DFT results

| crystal | case | functional | average Bader charge per Ce atom [e] | average Bader charge per Hf atom [e] | average Bader charge per O atom [e] |
|---|---|---|---|---|---|
| centrosymmetric orthorhombic (Pbcn) HfO2 with Ce dopants on 12.5% of the metal sites | polar-phase (111) in-plane lattice, ε∥ = +2%, this phase in its lowest-energy epitaxial orientation, single quasirandom Hf28Ce4O64 supercell | r²SCAN+rVV10 | 2.43 | 2.74 | -1.35 |